Simulation summary

rutile ruthenia, neutral ruthenium vacancy defect, 24-atom supercell by PBE -> D(E) averaged from about 0.4 eV below to about 0.4 eV above E<sub>F</sub> 0.535 states/eV per atom
AsGa<sub>3</sub>PSb (P3m1, No. 156), neutral arsenic vacancy defect, 24-atom supercell by revPBE -> D(E) averaged from about 0.4 eV below to about 0.4 eV above E<sub>F</sub> 0.213 states/eV per atom
Co<sub>2</sub>HfMoSi<sub>2</sub> (Pmn2<sub>1</sub>, No. 31) by LDA (remark: doubtful: the average over energy may be far from the value at the Fermi level itself, and can even change the other way) -> D(E) averaged from about 0.4 eV below to about 0.4 eV above E<sub>F</sub> 0.588 states/eV per atom
N<sub>3</sub>Ti<sub>2</sub>Zr (P-3m1, No. 164), neutral zirconium vacancy defect, 24-atom supercell by PBEsol -> D(E) averaged from about 0.4 eV below to about 0.4 eV above E<sub>F</sub> 0.366 states/eV per atom
NbMoN2 (P63/mmc), neutral H interstitial, 32-atom cell by PW91 -> D(E) averaged from about 0.4 eV below to about 0.4 eV above E<sub>F</sub> 0.282 states/eV per atom
Hg2AsI (R3m), neutral Hg-on-I antisite, 28-atom cell by r2SCAN -> D(E) averaged from about 0.4 eV below to about 0.4 eV above E<sub>F</sub> 0.203 states/eV per atom
C<sub>3</sub>Ta<sub>2</sub>W (P2<sub>1</sub>/m, No. 11), neutral tungsten on the tantalum site (site 2 of 2), 24-atom supercell by r2SCAN+SOC -> D(E) averaged from about 0.4 eV below to about 0.4 eV above E<sub>F</sub> 0.385 states/eV per atom
HfZrN2 (P4/mmm) by WC -> D(E) averaged from about 0.4 eV below to about 0.4 eV above E<sub>F</sub> 0.312 states/eV per atom, G<sub>Hill</sub> 165.1 GPa, polycrystalline Young's modulus (Hill) 413.9 GPa, ΔE<sub>mix</sub> vs. Fm-3m HfN and Fm-3m ZrN 2.104 meV atom⁻¹, Poisson's ratio from the Hill-averaged bulk and shear moduli 0.254, longitudinal acoustic velocity (polycrystalline average) 6.878 km/s
Ni3Sn3Bi (Cm) by LDA -> D(E) averaged from about 0.4 eV below to about 0.4 eV above E<sub>F</sub> 0.464 states/eV per atom
CdB4Sn (Pmmm), neutral Sn-on-Cd antisite, 24-atom cell by PBEsol -> D(E) averaged from about 0.4 eV below to about 0.4 eV above E<sub>F</sub> 0.271 states/eV per atom
In<sub>3</sub>MgPt<sub>2</sub> (R3m, No. 160), neutral magnesium vacancy defect, 24-atom supercell by r2SCAN -> D(E) averaged from about 0.4 eV below to about 0.4 eV above E<sub>F</sub> 0.396 states/eV per atom
Pd<sub>4</sub>S (tetrapalladium sulfide) (P-42<sub>1</sub>c, No. 114), selenium substituting for sulfur, site fraction 1/8 by PBEsol -> D(E) averaged from about 0.4 eV below to about 0.4 eV above E<sub>F</sub> 0.568 states/eV per atom
HfZr2CN2 (Imm2), Cl substituting for N (site 1 of 2), 25% Cl by PBE -> D(E) averaged from about 0.4 eV below to about 0.4 eV above E<sub>F</sub> 0.291 states/eV per atom
C<sub>2</sub>Hf<sub>2</sub>NZr (P3m1, No. 156), neutral carbon self-interstitial, 24-atom simulation cell, +2.4% equibiaxial strain parallel to (0001) by PBEsol -> D(E) averaged from about 0.4 eV below to about 0.4 eV above E<sub>F</sub> 0.230 states/eV per atom
Ir<sub>2</sub>O<sub>8</sub>RuW (Cmmm, No. 65) by optB88-vdW -> D(E) averaged from about 0.4 eV below to about 0.4 eV above E<sub>F</sub> 0.387 states/eV per atom
In2Ga2SbAsBi2 (R3m) by optB88-vdW -> D(E) averaged from about 0.4 eV below to about 0.4 eV above E<sub>F</sub> 0.131 states/eV per atom
N<sub>4</sub>Nb<sub>3</sub>Ta (C2, No. 5) by PBEsol -> D(E) averaged from about 0.4 eV below to about 0.4 eV above E<sub>F</sub> 0.109 states/eV per atom
W3AlC2 (P63/mmc), In substituting for Al, 16.7% In by LDA -> D(E) averaged from about 0.4 eV below to about 0.4 eV above E<sub>F</sub> 0.601 states/eV per atom
N<sub>2</sub>TiZr (P4/mmm, No. 123), neutral titanium vacancy defect, 32-atom supercell by PBE -> D(E) averaged from about 0.4 eV below to about 0.4 eV above E<sub>F</sub> 0.416 states/eV per atom
Co<sub>2</sub>FeNiPt<sub>4</sub> (P-4m2, No. 115) by LDA -> D(E) averaged from about 0.4 eV below to about 0.4 eV above E<sub>F</sub> 1.173 states/eV per atom, spin polarization near E<sub>F</sub> -40.68 %, highest spin moment of any atom 2.843 μ_B
Al<sub>3</sub>Eu<sub>2</sub>Ga (R-3m, No. 166) by PBEsol -> D(E) averaged from about 0.4 eV below to about 0.4 eV above E<sub>F</sub> 1.312 states/eV per atom, spin polarization near E<sub>F</sub> 65.95 %, highest spin moment of any atom 6.527 μ_B
HfMoN<sub>2</sub> (P-6m2, No. 187), vanadium substituting for molybdenum, with 25% vanadium by SCAN -> D(E) averaged from about 0.4 eV below to about 0.4 eV above E<sub>F</sub> 0.511 states/eV per atom
AgCuSn (I4/mmm, No. 139), gold substituting for copper, with 25% gold by PBE -> D(E) averaged from about 0.4 eV below to about 0.4 eV above E<sub>F</sub> 0.349 states/eV per atom
CdNi<sub>2</sub>O<sub>4</sub> (Fd-3m, No. 227) by PBEsol -> D(E) averaged from about 0.4 eV below to about 0.4 eV above E<sub>F</sub> 0.526 states/eV per atom, spin polarization near E<sub>F</sub> 75.04 %, highest spin moment of any atom 0.737 μ_B
NiSi2 (Fm-3m), Cu substituting for Ni, 25% Cu by PBEsol -> D(E) averaged from about 0.4 eV below to about 0.4 eV above E<sub>F</sub> 0.323 states/eV per atom
AlCHfNb (P-3m1, No. 164) by PBE -> D(E) averaged from about 0.4 eV below to about 0.4 eV above E<sub>F</sub> 0.349 states/eV per atom
S<sub>4</sub>TaW (P-6m2, No. 187), antimony substituting for sulfur (next to 3 W), with 25% antimony by r2SCAN+D3(BJ) -> D(E) averaged from about 0.4 eV below to about 0.4 eV above E<sub>F</sub> 0.624 states/eV per atom
Au<sub>2</sub>Ge<sub>2</sub>Sr (Fmmm, No. 69) by PBEsol -> D(E) averaged from about 0.4 eV below to about 0.4 eV above E<sub>F</sub> 0.337 states/eV per atom
GaIrTh (P31m, No. 157), ruthenium substituting for iridium (next to 3 Ga and 6 Th), site fraction 1/9 by r2SCAN+SOC -> D(E) averaged from about 0.4 eV below to about 0.4 eV above E<sub>F</sub> 0.592 states/eV per atom
HfTa<sub>4</sub>C<sub>5</sub> (tetratantalum hafnium pentacarbide) (C2/m, No. 12), neutral carbon vacancy defect (next to 6 Ta), 30-atom supercell by PBE -> D(E) averaged from about 0.4 eV below to about 0.4 eV above E<sub>F</sub> 0.295 states/eV per atom
Mo<sub>2</sub>NbS<sub>8</sub>W (Pmm2, No. 25), antimony substituting for molybdenum (site 1 of 2), site fraction 1/4 by revPBE -> D(E) averaged from about 0.4 eV below to about 0.4 eV above E<sub>F</sub> 0.205 states/eV per atom
SnSi3C2Ge2 (Pm), P substituting for C (next to 3 Si and 1 Sn), 25% P by r2SCAN -> D(E) averaged from about 0.4 eV below to about 0.4 eV above E<sub>F</sub> 0.139 states/eV per atom